compound; space group; functional; result
CuMnP2O7; C2, no. 5; r2SCAN+U shifted to the HSE06 gap; "refractive index at 17° from [001] at a wavelength of 589 nm 1.78; n(589 nm) at 33° from the a axis 1.91; refractive index n_b at 589 nm 4.06"
YZnInS3; Cmcm, no. 63; r2SCAN shifted to the HSE06 gap; "refractive index for 589 nm light polarised parallel to the a-axis 2.74; refractive index n_b at 589 nm 2.74; refractive index n_c at 589 nm 2.68"
Ba3Ir2NbO9; P63/mmc; r2SCAN shifted to the HSE06 gap; "ordinary index n_o at 589 nm (E ⊥ c) 2.40; refractive index n_c at 589 nm 3.13"
Na2Cr2TiSe6; C2/m, no. 12; r2SCAN shifted to the HSE06 gap; "n(589 nm) at 3° from the a axis 3.05; refractive index n_b at 589 nm 3.11; 589 nm index of refraction with vibration direction nearly normal to (001) 3.07"